r2SCAN+rVV10 predicts that PbSrAsBr [R3m] (on the lattice of PbSrPBr) has a median optical transition energy E_med of 4.345 eV.

rev-vdW-DF2 gives AuCl3 [P21/c] (+4.5% shear strain between [001] and [010]) a median optical transition energy E_med of 3.799 eV, an elastic strain energy of 1.927 meV atom⁻¹ and a σ_shear of 0.524 GPa.

r2SCAN gives Cu3AgZn2Si2Te8 [C2, #5] (+1% biaxial strain in (010), no Poisson relaxation) a median optical transition energy E_med of 3.621 eV, an elastic strain energy of 1.909 meV atom⁻¹ and an average of the two in-plane principal stresses (tension taken as positive) of 1.170 GPa.

PBEsol gives Cu2SiSe3 [Cc, #9] (+3% isotropic strain within the (100) plane) a median optical transition energy E_med of 2.557 eV, an elastic strain energy of 15.50 meV atom⁻¹ and an average of the two in-plane principal stresses (tension taken as positive) of 3.976 GPa.